Calculated properties

- YAl3Se6 in C2/c: r2SCAN+rVV10 volume per atom 25.1 Å³ per atom
- InSn3Sb in R-3m: r2SCAN+rVV10 volume per atom 34.9 Å³ per atom
- Si2OF6 in R-3: r2SCAN volume per atom 14.0 Å³ per atom
- Mn2FeB6 in P63/mmc: r2SCAN volume per atom 7.6 Å³ per atom
- ZnNiZrO5 in P2/c: r2SCAN+U volume per atom 10.8 Å³ per atom
- RbTlFeCrVO5(PO4) in C2/m: r2SCAN+U volume per atom 14.8 Å³ per atom
- YScF6 in Pmn21: r2SCAN volume per atom 11.4 Å³ per atom
- C6H2O2N4Se9S2 in C2: HSE06+D3 volume per atom 18.4 Å³ per atom
- BaSnSb2S6 in C2/c: r2SCAN volume per atom 29.7 Å³ per atom
- Hf2Zr2Mn6InGa in P-3m1: r2SCAN volume per atom 17.5 Å³ per atom
- Ni2ReAl in I4/mmm, no spin: r2SCAN volume per atom 12.3 Å³ per atom
- CoPtGa2Te6 in P-3m1: r2SCAN+rVV10 volume per atom 26.4 Å³ per atom